Within DFT (PBEsol), HfZr2TiO8 in C222, No. 21 (uniaxial [100] strain of -3%) (remark: doubtful) is found to have a hole eff. mass (directional harmonic avg.) of 3.230 m0.

Within rev-vdW-DF2, SnGeSeTe in Pmn21, No. 31 (under biaxial strain of +3% in the (010) plane) is found to have a hole eff. mass (directional harmonic avg.) of 0.291 m0, an E_strain of 11.33 meV/atom and a direction-averaged in-plane stress σip (positive for tension) of 2.077 GPa.

rock-salt cesium iodide (under biaxial strain of -3% in the (001) plane) was studied in DFT (r2SCAN), where its hole eff. mass (directional harmonic avg.) equals 1.153 m0, its E_strain equals 10.44 meV/atom and its direction-averaged in-plane stress σip (positive for tension) equals -0.997 GPa.

Within PBE+D3, Ga4AlSbAs4 in I-4m2, No. 119 (remark: doubtful: the gap is so narrow that the bands may be inverted) is found to have a hole eff. mass (directional harmonic avg.) of 0.063 m0.